Q: What does r²SCAN give for Na2BeSi5 in I-42d?
A: The D_calc is 2.26 g cm⁻³, the formation energy ΔE_cp relative to the most competing phases is 70 meV per atom and the E_coh per atom is 3.63 eV/atom.

Q: What does r²SCAN give for Y5Mg4In17Sn4N30 in P3?
A: The D_calc is 6.04 g cm⁻³, the formation energy ΔE_cp relative to the most competing phases is 50 meV per atom and the E_coh per atom is 4.22 eV/atom.

Q: What does r²SCAN give for BiScS3 in Pnma?
A: The D_calc is 5.16 g cm⁻³, the formation energy ΔE_cp relative to the most competing phases is 25 meV per atom and the E_coh per atom is 4.30 eV/atom.

Q: What does r²SCAN give for Cr4C3N in Pmm2?
A: The D_calc is 6.62 g cm⁻³, the formation energy ΔE_cp relative to the most competing phases is 116 meV per atom, the E_coh per atom is 5.30 eV/atom and the DOS at E_F is 0.30 per eV per atom.

Q: What does r²SCAN give for LaScPd2Bi2 in R3m?
A: The D_calc is 8.96 g cm⁻³, the formation energy ΔE_cp relative to the most competing phases is 29 meV per atom and the E_coh per atom is 4.43 eV/atom.

Q: What does r²SCAN give for Hf4ZrN6 in Cmcm?
A: The D_calc is 11.26 g cm⁻³, the formation energy ΔE_cp relative to the most competing phases is 24 meV per atom, the E_coh per atom is 7.33 eV/atom and the DOS at E_F is 0.23 per eV per atom.

Task: estimate the r²SCAN+U result for TiNb4O5 in P4/m.
Answer: D_calc 6.77 g cm⁻³, formation energy ΔE_cp relative to the most competing phases 30 meV per atom and DOS at E_F 0.28 per eV per atom

Task: estimate the r²SCAN result for Hf3B4N in R-3m.
Answer: D_calc 11.90 g cm⁻³, formation energy ΔE_cp relative to the most competing phases 33 meV per atom, E_coh per atom 7.33 eV/atom and DOS at E_F 0.17 per eV per atom

Task: estimate the r²SCAN result for alpha-Zr5Si4.
Answer: D_calc 5.67 g cm⁻³, formation energy ΔE_cp relative to the most competing phases 0 meV per atom, E_coh per atom 6.19 eV/atom and DOS at E_F 0.52 per eV per atom
Experiment gives Zr5Si4 (P41212) a density of 5.682 g/cm³ (X-ray).

Q: What does r²SCAN+U give for CuO in P21/c?
A: The D_calc is 6.67 g cm⁻³ and the formation energy ΔE_cp relative to the most competing phases is 41 meV per atom.
Experimentally, CuO (tenorite, C2/c) has a density of 6.5 g/cm³.

Task: estimate the r²SCAN result for MnVS3 in P21/m.
Answer: D_calc 3.82 g cm⁻³, formation energy ΔE_cp relative to the most competing phases 40 meV per atom, E_coh per atom 4.39 eV/atom and DOS at E_F 0.34 per eV per atom

Q: What does r²SCAN give for KCdP3 in P212121?
A: The D_calc is 3.38 g cm⁻³, the formation energy ΔE_cp relative to the most competing phases is 102 meV per atom and the E_coh per atom is 2.71 eV/atom.

Q: What does r²SCAN+D4 give for Cu2Au2SiSe4 in I222?
A: The D_calc is 7.21 g cm⁻³ and the formation energy ΔE_cp relative to the most competing phases is 76 meV per atom.

Task: estimate the r²SCAN result for KC8 in Fddd.
Answer: D_calc 1.99 g cm⁻³, formation energy ΔE_cp relative to the most competing phases -19 meV per atom, E_coh per atom 6.91 eV/atom and DOS at E_F 0.21 per eV per atom

Q: What does GGA-PBEsol give for Na6Zn5Mo11N22 in P3m1?
A: The D_calc is 6.51 g cm⁻³, the formation energy ΔE_cp relative to the most competing phases is -5 meV per atom and the DOS at E_F is 0.28 per eV per atom.

Q: What does r²SCAN give for CrH3 in R-3c?
A: The D_calc is 2.87 g cm⁻³, the formation energy ΔE_cp relative to the most competing phases is 97 meV per atom and the E_coh per atom is 2.53 eV/atom.

Task: estimate the r²SCAN result for BaTa2Si4O14 in Cmm2.
Answer: D_calc 4.51 g cm⁻³, formation energy ΔE_cp relative to the most competing phases 31 meV per atom and E_coh per atom 6.76 eV/atom

Task: estimate the r²SCAN result for Fe5O8 in F-43m.
Answer: D_calc 4.69 g cm⁻³, formation energy ΔE_cp relative to the most competing phases 169 meV per atom, E_coh per atom 5.00 eV/atom and DOS at E_F 0.12 per eV per atom

Q: What does r²SCAN+rVV10 give for Sr4ONH2 in R-3m?
A: The D_calc is 4.17 g cm⁻³, the formation energy ΔE_cp relative to the most competing phases is 127 meV per atom, the E_coh per atom is 3.68 eV/atom and the DOS at E_F is 0.38 per eV per atom.

Q: What does r²SCAN give for Ba2InAsO6 in Fm-3m?
A: The D_calc is 7.07 g cm⁻³, the formation energy ΔE_cp relative to the most competing phases is 130 meV per atom and the E_coh per atom is 4.91 eV/atom.

Q: What does r²SCAN give for PaUTi in P-6m2?
A: The D_calc is 14.34 g cm⁻³, the formation energy ΔE_cp relative to the most competing phases is 31 meV per atom, the E_coh per atom is 5.53 eV/atom and the DOS at E_F is 0.67 per eV per atom.

Q: What does r²SCAN+rVV10 give for Li3O(NO3) in P63/mmc?
A: The D_calc is 2.05 g cm⁻³, the formation energy ΔE_cp relative to the most competing phases is 77 meV per atom and the E_coh per atom is 3.99 eV/atom.

Q: What does r²SCAN give for ScMn3Co4Sb4 in P-43m?
A: The D_calc is 7.39 g cm⁻³, the formation energy ΔE_cp relative to the most competing phases is 56 meV per atom, the E_coh per atom is 3.85 eV/atom and the DOS at E_F is 0.22 per eV per atom.

Q: What does r²SCAN give for Ta2C in Pnnm?
A: The D_calc is 15.03 g cm⁻³, the formation energy ΔE_cp relative to the most competing phases is 44 meV per atom, the E_coh per atom is 8.45 eV/atom and the DOS at E_F is 0.23 per eV per atom.
In the lab, Ta2C (hexagonal) shows a density of 15.1 g/cm³ (298 K) and a cohesive energy of 8.58 eV per atom (atomization energy from thermochemical data at 298 K).